Calculated properties

We ran DFT (PBEsol) on GaScO3 (space group R-3c, no. 167) and found that its ΔE_f is -2.6 eV per atom.

We ran rVV10 on AuAgGe2Se2S4 (space group Cm, no. 8) and found that its ΔE_f is -0.2 eV per atom.